Simulation summary

| formula | symmetry | system | method | remark | result |
|---|---|---|---|---|---|
| WSiC2 | R3m | - | r2SCAN+SOC | - | mean density of states in a window of roughly ±0.4 eV centred on E_F 0.365 states/eV per atom |
| monoclinic SnGe2Si11C2 | Cm, monoclinic | - | optB88-vdW | - | mean density of states in a window of roughly ±0.4 eV centred on E_F 0.157 states/eV per atom |
| tetragonal CrTiN2 | P4/mmm, tetragonal | - | DFT-PBE | doubtful: the average over energy may be far from the value at the Fermi level itself, and can even change the other way | mean density of states in a window of roughly ±0.4 eV centred on E_F 0.412 states/eV per atom; DOS spin polarization near E_F -0.07 % |
| trigonal Ga3NPAs | P3m1, trigonal | selenium-on-arsenic substitution, 1 of 4 replaced | DFT-PBEsol | - | mean density of states in a window of roughly ±0.4 eV centred on E_F 0.088 states/eV per atom |
| hexagonal ScIrAs | P-62m, hexagonal | - | DFT-PBEsol | - | mean density of states in a window of roughly ±0.4 eV centred on E_F 0.501 states/eV per atom |
| C15 ZrMo2 | - | neutral zirconium vacancy, 24-atom simulation cell | LAK | - | mean density of states in a window of roughly ±0.4 eV centred on E_F 0.779 states/eV per atom |
| tetragonal WRe2O9 | P4/mmm, tetragonal | nitrogen-on-oxygen substitution (site 1 of 4), 11.1% N doping | DFT-PBE | doubtful | mean density of states in a window of roughly ±0.4 eV centred on E_F 0.171 states/eV per atom |
| Cu2HfP2 | P-3m1 | - | SCAN | - | mean density of states in a window of roughly ±0.4 eV centred on E_F 0.127 states/eV per atom |
| orthorhombic Nb2VCN2 | Amm2, orthorhombic | - | revTPSS | - | mean density of states in a window of roughly ±0.4 eV centred on E_F 0.501 states/eV per atom |
| rhombohedral TiZrCN | R3m, rhombohedral | boron-on-carbon substitution (next to 3 Ti and 3 Zr), 1 of 8 replaced | DFT-PBEsol | - | mean density of states in a window of roughly ±0.4 eV centred on E_F 0.327 states/eV per atom |
| tetragonal CoAl3 | P4/mmm, tetragonal | neutral cobalt vacancy, 32-atom simulation cell | WC | - | mean density of states in a window of roughly ±0.4 eV centred on E_F 0.494 states/eV per atom |
| WGe2 | I4/mmm | neutral Ge vacancy, 48-atom cell | DFT (r2SCAN) | - | mean density of states in a window of roughly ±0.4 eV centred on E_F 0.281 states/eV per atom |
| trigonal In2AlAsSb2 | P3m1, trigonal | zinc-on-aluminum substitution, 1 of 4 replaced | DFT (LDA) | - | mean density of states in a window of roughly ±0.4 eV centred on E_F 0.147 states/eV per atom |
| shandite-type Co3Pb2S2 | R-3m | - | DFT-PBEsol | - | mean density of states in a window of roughly ±0.4 eV centred on E_F 0.717 states/eV per atom; DOS spin polarization near E_F 4.02 %; max. atomic spin moment m_s 0.319 Bohr magnetons |
| orthorhombic CdIrO3 | Cmcm, orthorhombic | - | DFT-PBE | - | mean density of states in a window of roughly ±0.4 eV centred on E_F 0.534 states/eV per atom; DOS spin polarization near E_F -22.46 %; max. atomic spin moment m_s 0.432 Bohr magnetons |
| monoclinic Nb2W2S5Te3 | Cm, monoclinic | - | DFT (LDA) | doubtful | mean density of states in a window of roughly ±0.4 eV centred on E_F 0.471 states/eV per atom |
| trigonal NbVC | P3m1, trigonal | neutral vanadium vacancy, 27-atom simulation cell | DFT (r2SCAN) | - | mean density of states in a window of roughly ±0.4 eV centred on E_F 0.598 states/eV per atom |
| Y3Si2F | P-4m2 | - | DFT-PBEsol | - | mean density of states in a window of roughly ±0.4 eV centred on E_F 0.676 states/eV per atom |
| orthorhombic TiMo | Cmmm, orthorhombic | - | DFT (r2SCAN) | - | mean density of states in a window of roughly ±0.4 eV centred on E_F 1.017 states/eV per atom |
| orthorhombic TiNiSi2 | Pmm2, orthorhombic | - | DFT (r2SCAN) | - | mean density of states in a window of roughly ±0.4 eV centred on E_F 0.477 states/eV per atom |
| hexagonal TiMoCo6 | P-6m2, hexagonal | - | r2SCAN+rVV10 | - | mean density of states in a window of roughly ±0.4 eV centred on E_F 0.886 states/eV per atom |
| tetragonal NbSF2 | P4/mmm, tetragonal | - | DFT-PBEsol | - | mean density of states in a window of roughly ±0.4 eV centred on E_F 0.456 states/eV per atom |
| bct Sn | I4/mmm | Pb substituting for Sn, 3.12% Pb | DFT-PBEsol | - | mean density of states in a window of roughly ±0.4 eV centred on E_F 0.560 states/eV per atom |
| hexagonal MoNbS4 | P-6m2, hexagonal | neutral molybdenum self-interstitial, 24-atom simulation cell | DFT (r2SCAN) | - | mean density of states in a window of roughly ±0.4 eV centred on E_F 0.348 states/eV per atom |